DFT results

Within r2SCAN, Cd₂Pd₃Zr (space group P3̄m1, #164) is found to have a bulk modulus B of 132 GPa.
AgHf₂ (space group I4/mmm, #139) was studied in r2SCAN, where its shear modulus of elasticity equals 58 GPa and its elastic modulus (E) equals 150 GPa.